RuPt (P4/mmm); AM05; D(E) averaged from about 0.2 eV below to about 0.2 eV above EF 1.360 states/eV per atom; average Fermi velocity 4.963 10⁵ m/s